Relaxed structures from a DFT study of the aqueous cleavage of the Si-N bond of Si(NH2)3-NH2 (a cluster model of silicon nitride) by H3PO4 with H3O⁺; 3 further explicit waters, its parts already together

They can include metastable forms and fragments. Learned potentials proposed many of the starting structures.

The reactants' complex (20 H, 4 N, 8 O, 1 P and 1 Si atoms, charge +1, singlet), relaxed in B3LYP-D4 in a continuum of water:
34
pbc="F F F"
N -0.548 -1.936 -0.387
Si 1.008 -2.192 0.491
N 0.597 -3.046 1.867
N 2.267 -2.865 -0.378
N 1.492 -0.464 0.749
O -2.876 1.713 0.688
P -1.952 0.796 1.606
O -2.198 -0.664 1.358
O -2.539 1.101 3.067
O -0.513 1.253 1.503
O 0.407 2.883 -0.429
O 2.027 1.025 -1.577
O -0.293 -0.194 -2.532
O -1.818 2.041 -1.729
H -0.955 -2.821 -0.716
H -1.264 -1.476 0.25
H -0.315 -2.974 2.313
H 1.294 -3.478 2.469
H 2.358 -3.869 -0.516
H 2.862 -2.329 -1.006
H 2.26 -0.388 1.428
H 0.707 0.152 1.109
H -2.541 1.83 -0.251
H 0.083 2.371 0.36
H -2.377 2.007 3.382
H 1.593 1.841 -1.226
H 1.825 0.011 -0.128
H 0.596 3.781 -0.118
H 0.591 0.197 -2.361
H 2.884 1.296 -1.938
H -0.914 0.543 -2.342
H -0.457 -1.303 -1.232
H -1.019 2.535 -1.417
H -2.273 2.623 -2.357

The products' complex (20 H, 4 N, 8 O, 1 P and 1 Si atoms, charge +1, singlet), relaxed in B3LYP-D4 in a continuum of water:
34
pbc="F F F"
N 0.203 1.089 2.021
Si -0.86 0.162 0.671
N -1.855 -0.802 -0.69
N -1.835 1.567 0.438
N -0.524 2.752 -1.92
O 1.462 -0.697 -2.462
P 1.519 -0.929 -0.98
O 2.855 -0.803 -0.301
O 0.516 0.092 -0.272
O 0.879 -2.367 -0.7
O -0.851 0.35 -3.278
O -1.203 -1.093 1.7
O 1.35 -3.229 1.769
O 2.441 -0.776 2.354
H -0.309 1.326 2.877
H 0.586 1.968 1.657
H -1.77 -0.368 -1.623
H -1.481 -1.752 -0.786
H -0.977 2.484 -1.013
H -2.757 1.48 0.013
H 0.471 2.946 -1.767
H -0.631 1.937 -2.573
H -1.86 2.292 1.153
H -0.975 3.586 -2.31
H 2.726 -0.733 1.4
H -0.999 0.231 -4.227
H -2.853 -0.901 -0.479
H 0.513 -3.361 2.24
H 0.022 -0.085 -3.07
H -0.842 -1.085 2.598
H 1.039 -2.721 0.228
H 1.019 0.512 2.296
H 3.245 -0.671 2.884
H 1.735 -2.402 2.15

An intermediate (20 H, 4 N, 8 O, 1 P and 1 Si atoms, charge +1, singlet), relaxed in B3LYP-D4 in a continuum of water:
34
pbc="F F F"
N 1.819 0.131 1.596
Si 1.165 -0.551 -0.107
N 2.431 -1.667 -0.171
N 1.396 1.166 -0.8
N 0.469 -1.144 -1.786
O -0.304 -0.758 0.61
P -1.866 -0.516 0.797
O -2.281 0.65 -0.07
O -1.974 -0.117 2.336
O -2.585 -1.812 0.597
O -0.259 1.911 2.701
O -1.217 -3.431 -1.147
O -1.574 0.704 -2.678
O -0.697 2.776 0.179
H 2.765 0.528 1.572
H 1.848 -0.631 2.282
H -0.288 2.516 3.457
H 3.133 -1.78 0.555
H 0.647 1.831 -0.471
H 2.29 1.588 -0.52
H 1.179 -1.274 -2.514
H -0.253 -0.509 -2.185
H -0.013 -2.057 -1.653
H -1.01 3.592 -0.24
H -1.936 0.691 -1.756
H -1.398 0.666 2.572
H -0.418 2.457 1.893
H 1.193 0.845 2.01
H -1.739 -2.913 -0.485
H -0.797 -4.139 -0.637
H 2.555 -2.337 -0.926
H 1.377 1.208 -1.825
H -2.259 0.292 -3.225
H -1.402 2.086 0.042

An intermediate (20 H, 4 N, 8 O, 1 P and 1 Si atoms, charge +1, singlet), relaxed in B3LYP-D4 in a continuum of water:
34
pbc="F F F"
N 1.556 1.718 0.646
Si -0.287 1.337 0.12
N -2.097 0.911 -0.429
N -0.424 0.204 1.666
N -0.013 2.438 -1.462
O 0.941 -1.933 -2.233
P 1.351 -0.583 -1.706
O 2.589 -0.748 -0.679
O 0.179 -0.064 -0.784
O 1.752 0.481 -2.686
O -2.354 -1.753 0.666
O -0.811 2.662 1.064
O 1.567 -2.07 1.422
O -0.26 -3.273 -0.238
H 1.629 1.851 1.66
H 0.922 -2.652 0.95
H -2.36 -0.046 -0.127
H -2.216 0.912 -1.447
H -0.509 0.733 2.539
H 0.381 -0.435 1.757
H -0.865 2.618 -2.002
H 0.152 -2.86 -1.048
H -1.238 -0.428 1.613
H -1.255 3.393 0.614
H 2.219 0.973 0.392
H 1.923 2.585 0.24
H -1.678 -2.385 0.318
H 0.375 3.363 -1.248
H 0.65 1.963 -2.105
H -2.797 1.553 -0.046
H -3.135 -2.282 0.885
H 2.09 -2.654 1.991
H 2.343 -1.306 0.112
H -0.318 -4.224 -0.414

An intermediate (20 H, 4 N, 8 O, 1 P and 1 Si atoms, charge +1, singlet), relaxed in B3LYP-D4 in a continuum of water:
34
pbc="F F F"
N 0.292 -0.041 2.048
Si 1.054 -0.627 0.461
N 1.824 1.117 0.176
N 0.17 -2.333 0.754
N 2.577 -1.354 0.488
O -0.053 0.694 -3.077
P -0.8 0.636 -1.67
O -2.162 0.057 -1.901
O 0.065 -0.437 -0.852
O -0.702 1.959 -0.957
O -2.567 2.507 0.914
O -2.438 -0.002 2.025
O 2.569 1.163 -2.68
O -2.65 -1.831 -0.02
H -0.777 -0.038 2.032
H 0.566 0.906 2.333
H 2.479 1.43 0.899
H 1.079 1.825 0.081
H 0.348 -2.773 1.663
H -0.855 -2.253 0.633
H 3.127 0.452 -3.034
H 3.449 -0.845 0.371
H 0.472 -3.011 0.046
H 2.733 -2.35 0.618
H 0.555 -0.651 2.833
H -1.904 2.343 0.192
H -3.383 2.758 0.456
H -2.603 0.884 1.619
H -2.642 -0.66 1.32
H 2.323 1.141 -0.73
H 2.933 1.98 -3.056
H 0.917 0.914 -3.003
H -3.443 -2.358 -0.197
H -2.551 -1.203 -0.783

An intermediate (20 H, 4 N, 8 O, 1 P and 1 Si atoms, charge +1, singlet), relaxed in B3LYP-D4 in a continuum of water:
34
pbc="F F F"
N 1.808 0.562 0.226
Si 0.536 0.436 1.429
N -0.013 2.284 1.03
N 0.696 0.836 3.084
N 1.059 -1.414 1.808
O -1.551 -2.461 -0.106
P -0.738 -2.99 -1.331
O 0.752 -3.014 -0.744
O -1.238 -4.296 -1.804
O -0.74 -1.923 -2.477
O -0.88 2.413 -1.851
O -0.912 -0.17 0.832
O -2.822 1.338 -0.285
O 0.684 0.196 -2.24
H 2.58 -0.103 0.29
H 1.136 0.282 -1.338
H 0.712 2.963 1.287
H -0.227 2.444 0.033
H 0.525 1.761 3.467
H 0.989 0.181 3.802
H 1.983 -1.483 2.247
H 1.089 -1.996 0.958
H -0.319 1.665 -2.165
H 1.45 -3.238 -1.385
H -0.854 2.556 1.55
H 2.214 1.486 0.079
H 0.399 -1.871 2.444
H -0.943 3.039 -2.588
H -1.617 0.425 0.458
H -1.278 -1.549 0.276
H -3.437 0.758 -0.759
H -2.267 1.762 -0.984
H -0.168 -1.081 -2.347
H 1.395 0.202 -2.9

An intermediate (20 H, 4 N, 8 O, 1 P and 1 Si atoms, charge +1, singlet), relaxed in B3LYP-D4 in a continuum of water:
34
pbc="F F F"
N -1.773 0.306 1.097
Si -0.033 0.018 1.896
N -0.698 0.011 3.452
N 0.487 1.651 1.163
N 1.765 -0.186 2.638
O 0.72 1.52 -1.566
P -0.467 1.18 -2.433
O -0.946 2.564 -3.086
O -1.623 0.495 -1.746
O -0.013 0.35 -3.711
O 2.381 -0.649 -0.996
O 0.326 -1.247 0.905
O -1.198 -2.097 -1.143
O 0.932 -1.994 -2.963
H -2.389 -0.5 1.251
H -1.737 0.446 0.063
H -0.16 -0.118 4.304
H -1.694 0.089 3.642
H -0.188 2.399 1.369
H 1.393 2.006 1.488
H 2.495 -0.162 1.917
H 2.019 0.52 3.339
H 0.556 1.606 0.104
H -1.775 2.501 -3.59
H -2.269 1.116 1.487
H 1.823 -0.998 -0.272
H 1.906 0.177 -1.246
H 1.86 -1.099 3.098
H 1.58 -1.632 -2.312
H -0.311 -1.593 0.226
H -1.494 -1.202 -1.452
H -1.998 -2.634 -1.038
H 0.179 -2.272 -2.397
H 0.343 -0.572 -3.488

An intermediate (20 H, 4 N, 8 O, 1 P and 1 Si atoms, charge +1, singlet), relaxed in B3LYP-D4 in a continuum of water:
34
pbc="F F F"
N 1.51 2.36 -1.197
Si 0.871 0.531 -1.477
N 2.105 -0.026 -0.201
N 0.281 -1.307 -1.645
N 1.327 0.59 -3.104
O -1.404 0.281 3.348
P -0.011 0.896 2.852
O 0.811 -0.199 2.195
O -0.398 1.979 1.731
O 0.587 1.627 4.005
O -2.613 -1.402 1.628
O -0.539 0.999 -0.762
O -2.775 -0.374 -0.893
O -0.198 -2.364 1.013
H 2.486 2.521 -1.471
H 0.944 3.02 -1.742
H 2.466 -0.974 -0.361
H 1.651 -0.044 0.761
H -0.575 -1.372 -2.207
H 0.065 -1.753 -0.73
H -1.871 -0.32 2.704
H 1.727 1.408 -3.556
H -2.867 -0.744 0.019
H 0.215 -1.623 1.535
H 2.934 0.574 -0.124
H 1.424 2.665 -0.22
H 1.2 -0.178 -3.756
H -0.515 1.607 0.816
H -1.379 0.451 -0.829
H -3.277 -1.994 2.013
H 0.969 -1.912 -2.108
H -3.529 0.224 -1.007
H 0.195 -3.185 1.344
H -1.817 -1.96 1.427

An intermediate (20 H, 4 N, 8 O, 1 P and 1 Si atoms, charge +1, singlet), relaxed in B3LYP-D4 in a continuum of water:
34
pbc="F F F"
N -0.83 -0.143 1.36
Si -0.087 -1.279 0.275
N 1.005 -0.403 -0.962
N -0.205 -2.964 0.143
N 1.469 -1.434 1.424
O 1.573 2.215 -0.231
P 0.492 3.208 0.12
O 0.175 4.314 -0.826
O 0.941 3.787 1.561
O -0.873 2.417 0.414
O -1.734 -2.587 -2.982
O -1.515 -1.081 -0.875
O -2.315 1.247 -1.611
O 2.892 1.007 1.803
H -0.471 -0.088 2.313
H -0.762 1.496 0.822
H 1.923 -0.849 -1.078
H 1.198 0.599 -0.687
H 0.409 -3.616 0.621
H -0.956 -3.436 -0.352
H 2.192 -2.048 1.031
H 1.218 -1.845 2.33
H 0.373 4.505 1.886
H 2.44 1.522 1.087
H -1.849 -0.174 1.4
H -3.269 1.381 -1.498
H -2.418 -3.268 -2.878
H -1.858 -0.155 -1.15
H -0.92 -3.081 -3.174
H 0.587 -0.365 -1.898
H -1.883 1.841 -0.954
H 1.948 -0.528 1.633
H 2.7 1.492 2.619
H -1.588 -1.686 -1.684

An intermediate (20 H, 4 N, 8 O, 1 P and 1 Si atoms, charge +1, singlet), relaxed in B3LYP-D4 in a continuum of water:
34
pbc="F F F"
N 0.314 1.814 1.726
Si 0.985 0.202 0.809
N 2.157 1.364 -0.24
N 1.58 -1.272 -0.075
N -0.315 -0.896 1.75
O -2.662 1.366 -0.068
P -1.713 0.565 -0.888
O -1.714 1.097 -2.372
O -0.241 0.586 -0.437
O -2.169 -0.949 -0.916
O -2.438 0.95 2.611
O 2.1 0.148 2.131
O -0.149 -0.391 -3.85
O -0.125 -2.241 -1.847
H 1.045 2.237 2.305
H -0.016 2.532 1.074
H 2.088 1.156 -1.242
H 3.138 1.24 0.028
H 1.793 -2.045 0.56
H 0.573 -1.904 -1.149
H 0.133 -1.397 2.522
H -0.727 -1.605 1.136
H 2.44 -1.124 -0.607
H -1.123 0.565 -3.003
H -1.11 -0.374 2.16
H -3.217 0.532 3.007
H -0.48 1.63 2.351
H 2.72 -0.593 2.094
H -2.667 1.111 1.662
H 1.962 2.367 -0.154
H -0.572 -0.724 -4.657
H -0.085 -1.172 -3.244
H -0.053 -3.206 -1.889
H -1.454 -1.568 -1.288

An intermediate (20 H, 4 N, 8 O, 1 P and 1 Si atoms, charge +1, singlet), relaxed in B3LYP-D4 in a continuum of water:
34
pbc="F F F"
N 1.156 1.234 -0.403
Si -0.578 0.901 -0.056
N -0.642 2.309 1.335
N -1.132 2.225 -1.365
N -2.456 0.623 0.418
O 0.377 -2.541 -1.382
P 0.067 -1.271 -2.169
O -0.617 -1.487 -3.483
O -0.819 -0.326 -1.25
O 1.414 -0.445 -2.375
O -1.038 -2.653 0.846
O -0.198 -0.286 1.263
O 2.616 -2.639 0.091
O 2.243 -0.681 1.873
H 1.811 1 0.345
H 1.479 0.272 -1.615
H 0.082 3.02 1.186
H -1.528 2.821 1.427
H -2.069 2.05 -1.744
H -1.126 3.203 -1.055
H -2.857 -0.122 -0.161
H -2.568 0.325 1.394
H -0.504 2.18 -2.176
H -3.066 1.44 0.302
H 2.371 -1.033 2.767
H -0.525 -2.75 -0.01
H -0.452 1.905 2.259
H 0.779 -0.408 1.565
H -0.654 -3.297 1.46
H -0.572 -1.242 1.153
H 3.366 -2.491 -0.504
H 1.376 2.19 -0.689
H 2.459 -1.43 1.245
H 1.807 -2.594 -0.491

An intermediate (20 H, 4 N, 8 O, 1 P and 1 Si atoms, charge +1, singlet), relaxed in B3LYP-D4 in a continuum of water:
34
pbc="F F F"
N -1.36 -2.119 -0.462
Si -1.22 -0.172 -0.302
N -2.015 0.043 -1.827
N -0.983 1.759 -0.148
N -1.893 -0.231 1.285
O 0.447 -0.389 -0.369
P 1.923 -0.111 -0.779
O 2.856 -1.044 -0.097
O 2.038 -0.237 -2.329
O 2.198 1.407 -0.47
O 0.035 0.563 -3.704
O 0.415 -0.15 3.059
O 1.985 -2.244 2.188
O 1.281 2.072 1.855
H -0.389 -0.249 2.495
H -2.324 -2.471 -0.444
H -2.544 -0.732 -2.225
H -2.54 0.904 -1.981
H -0.381 2.021 0.646
H -1.87 2.26 -0.025
H -2.318 0.604 1.684
H -2.413 -1.053 1.589
H 2.755 -2.448 2.74
H -0.538 2.163 -0.98
H -0.94 -2.458 -1.334
H -0.73 0.385 -3.089
H 0.028 1.522 -3.851
H 2.356 -1.843 1.363
H 1.262 0.135 -2.893
H 0.992 -0.911 2.805
H 1.765 2.661 2.454
H -0.858 -2.594 0.295
H 1.944 1.698 0.472
H 1.036 1.257 2.381

An intermediate (20 H, 4 N, 8 O, 1 P and 1 Si atoms, charge +1, singlet), relaxed in B3LYP-D4 in a continuum of water:
34
pbc="F F F"
N -1.407 -0.445 -2.013
Si 0.398 -0.25 -1.265
N -0.259 1.039 -0.103
N 0.983 0.308 -2.753
N 0.286 -1.842 -0.586
O -0.941 -2.26 1.854
P -1.276 -1.024 2.805
O -0.289 0.09 2.55
O -1.465 -1.541 4.19
O -2.685 -0.436 2.239
O -3.114 1.272 0.045
O 2.053 -0.034 -0.493
O 3.397 2.151 -0.914
O 2.241 -0.576 1.991
H -2.104 -0.74 -1.319
H -1.768 0.423 -2.425
H -1.264 1.286 -0.215
H -0.185 0.726 0.897
H 1.965 0.506 -2.923
H 0.423 0.388 -3.596
H 1.17 -2.296 -0.355
H -0.304 -2.52 -1.069
H 2.815 2.889 -1.159
H 1.331 -0.329 2.314
H 0.277 1.911 -0.176
H -1.432 -1.147 -2.762
H -0.517 -2.02 0.972
H -3.46 2.119 0.362
H 2.172 -0.253 0.508
H -3.046 0.71 0.846
H -3.448 -1.008 2.429
H 4.026 2.077 -1.65
H 2.856 0.013 2.455
H 2.572 0.815 -0.682
